When a neutral Pd_{Pt} center in L10 PtPd (P4/mmm, tetragonal) (-0.5% biaxial strain in the (001) plane, 32-atom supercell) is calculated with LDA (remark: doubtful), the density of states N(E) averaged over approximately E_F ± 0.4 eV is 1.499 states/eV per atom.
When a ScTaC₂(112̄0) slab (R3̄m, rhombohedral) (film thickness 4.8 Å) is calculated with PBE, the average nearest-neighbour interatomic distance is 2.171 angstrom, the height difference between the highest and lowest nuclei in the film is 3.184 angstrom and the shortest interatomic distance d_min is 2.122 angstrom.
We ran LDA on a trigonal Ti₂C(112̄0) slab (R3̄m, rhombohedral) (film thickness 7.6 Å) and found that its density of states N(E) averaged over approximately E_F ± 0.2 eV is 1.065 states/eV per atom.
We ran PBE on an InCu₃O₂(0001) slab (R3̄m, rhombohedral) (film thickness 9.8 Å) and found that its E_vac − E_VBM is 4.5 eV.
We ran PBE on CoNi₃Si₈ (Pm3̄m, cubic) and found that its lattice constant a is 5.407 angstrom.
When the (010) surface of Ge2Sb2Se5 (Cm) (5.6 Å film) is calculated with PET-MAD-S 1.6 (machine-learned potential), the surface energy is 0.1 J/m2.
When a Se_{Br} center in K₂OsBr₆ (Fm3̄m, cubic) (1 out of 24) is calculated with r2SCAN (remark: doubtful: the result may have an error that comes from the set-up or the analysis), the density of states N(E) averaged over approximately E_F ± 0.4 eV is 0.354 states/eV per atom.
We ran HSE06 on a FeSi-type RuSi(001) slab (film thickness 9.5 Å) and found that its E_vac − E_F is 4.8 eV.
We ran LDA on a neutral V_{N} center in TiN (I4/mmm, tetragonal) (-4.5% biaxial strain in the (001) plane, 32-atom supercell) and found that its mean radial displacement of the defect's first coordination shell (positive outward) is 0.048 angstrom and its largest displacement magnitude among host-lattice atoms is 0.099 angstrom.
When the (10-10) surface of wurtzite InN (P63mc) (9.2 Å film) is calculated with PBE, the electron affinity (EA) is 4.5 eV. When InN (P63mc) is measured, the electron affinity is 5.7 eV.
We ran GFN1-xTB (tight binding) on NbMoW2Se8 (Pmm2) and found that its V/N is 19 Å^3/atom.
We ran PBE on Ba₂LaNbO₆ (C2/m, monoclinic) and found that its lattice constant a is 10.58 angstrom, its lattice constant b is 6.128 angstrom, its c-axis lattice parameter is 6.195 angstrom and its β (conventional cell) is 125.1 degrees.